Simulation summary

- NbKO3 (P4mm), ε = -4.5% along [001], all other strain components zero: LMBJ computed electronic band gap 2.5 eV